Computed values

DFT-PBEsol predicts that a film, in (111) orientation, of Mg2Ge (about 11 Å thick) has an ionisation energy of 3.36 eV.
DFT-r2SCAN gives 211 MAX phase AlZr2C an average DOS within approximately ±0.4 eV of the Fermi level of 0.352 states/eV per atom.
DFT-PBEsol predicts that the (100) surface of Ba3Ge2 (space group P43212) (12.5 Å film) has a workfunction of 2.49 eV.
DFT (LDA) predicts that the MoSiO4 (100) surface (space group Cmmm, No. 65) (12.7 Å film) (remark: doubtful: it includes the strain energy of another functional's geometry) has a surface energy σ of 1.50 J m⁻².